First-principles data

## (101) surface of α-cristobalite SiO2 with an areal chlorine density of 4.9 nm⁻², reaction Mo(PhEt)2 → Mo(PhEt)* + PhEt (Mo(PhEt)2 = bis(ethylbenzene)molybdenum), surface cell area 1.63 nm², p = 10 Pa
transition-state theory on r²SCAN+rVV10 results
remark: this method missed its lab check on sticking probabilities; a higher saddle may lie on the way; a lower path may exist; an upper limit
Arrhenius E_a of the reaction from the adsorbed state at 250 °C: 2.57 eV
lg(A/s⁻¹) for the forward reaction of the adsorbed reactant, T = 250 °C: 13.5
log10 k_fwd (k_fwd in s⁻¹, adsorbed reactant) at 250 °C: -11.2
log10 of the reactive uptake coefficient at 250 °C: -24.1

## clean TiN(100), reaction RuCpEt(CO)2 → Ru(C5H5)Et(CO)* + CO* (RuCpEt(CO)2 = dicarbonyl(cyclopentadienyl)(ethyl)ruthenium) at a full inhibitor layer of aniline (bound by aniline → C6H6N* + ½ H2; 4.5 per nm²), surface cell area 1.78 nm², p = 10 Pa
transition-state theory on r²SCAN+rVV10 results
remark: not checked against measurements; from a constrained structure, not a true saddle; with estimated vibrations
Arrhenius E_a of the reaction from the adsorbed state at 250 °C: 3.55 eV
lg(A/s⁻¹) for the forward reaction of the adsorbed reactant, T = 250 °C: 12.0
log10 k_fwd (k_fwd in s⁻¹, adsorbed reactant) at 250 °C: -22.2
log10 of the reactive uptake coefficient at 250 °C: -36.4